Calculated properties

compound  space group  case  functional  remark  1/(e·abs(mean R_H)) at 295 K [×10²² cm⁻³]  Hall mobility at 295 K divided by the mean free path in nm [cm²/Vs]
BaNiSn₃  I4mm  r2SCAN-relaxed structure  r2SCAN + Boltzmann transport with a constant mean free path  this method missed its lab check; the bands' parts of the mean Hall coefficient nearly cancel, so unequal scattering could change even its sign  3.28  0.963
Mg3Sn  P63/mmc  r2SCAN structure  r2SCAN + SOC + Boltzmann transport with a constant mean free path  the same calculation in r2SCAN missed its lab check  3.48  1.55
KNi2In9  P6/mmm  r2SCAN structure  r2SCAN + SOC + Boltzmann transport with a constant mean free path  the same calculation in r2SCAN missed its lab check  10.8  0.249
delta-YH₂  Fm3̄m  r2SCAN-relaxed structure  r2SCAN + SOC + Boltzmann transport with a constant mean free path  the same calculation in r2SCAN missed its lab check  48.6  0.0853